monoclinic F16Ge7 (space group Cc) by DFT-r2SCAN => formation energy -2.3 eV per atom
monoclinic InO4Ta by DFT-PBEsol => change of the gap with temperature near 300 K at a fixed lattice -0.645 meV/K, electronic permittivity in PBEsol 4.90, static permittivity in PBEsol 18.4, mean energy of the polar phonons in PBEsol 73 meV
orthorhombic Bi2S2Se (space group Pnma) by DFT-r2SCAN => volume 27 Å³ per atom
triclinic O9V3Zr (space group P-1) by r2SCAN+U => formation energy -2.7 eV per atom
wolframite-type ScNbO4 (space group P2/c), (010) surface, slab: large by the study of adsorption in HSE06+D4 (starting from r2SCAN's structures) => adsorption energy of NH3 by HSE06+D4 -1.18 eV
trigonal InPd3Tm2 (space group P-3m1) by DFT-r2SCAN => volume 19 Å³ per atom
Cs2Pb2Te3 (space group C2/c) by r2SCAN+rVV10 => density 5.91 g/cm³, energy above competing phases 4 meV/atom, cohesive energy 3.02 eV/atom
orthorhombic B4Fe3 (space group Immm) by DFT-r2SCAN => formation energy -0.2 eV per atom
ThMg16Al12 (space group I-43m), (100) surface by DFT-r2SCAN => work function 3.9 eV
Pd5TlAs (space group P4/mmm) by RPBE => adsorption energy of OOH by RPBE 3.77 eV, adsorption energy of O less that of OOH by RPBE -2.08 eV
monoclinic As7In24O56Ta (space group C2) by DFT-r2SCAN => calculated band gap 1.6 eV
m-HfO2 by DFT-r2SCAN => depth of the self-trapped hole's level 1.34 eV, hole self-trapping energy 0.402 eV
orthorhombic Rh3SbTe (space group Pmc2_1) by r2SCAN+rVV10 => surface energy of the lowest termination of the easiest face 0.70 J/m², work function of the lowest termination of the easiest face 4.59 eV
rhombohedral BiGdTe3 (space group R3m) by DFT-r2SCAN => shear modulus 15 GPa, Young's modulus 36 GPa
monoclinic CN6Si4Y2 (space group P2_1/c) by DFT-r2SCAN => shear modulus 109 GPa, Young's modulus 273 GPa
orthorhombic GeMg2N4Si (space group Pmn2_1) by DFT-HSE06 => magnetic moment 0.0 μB per atom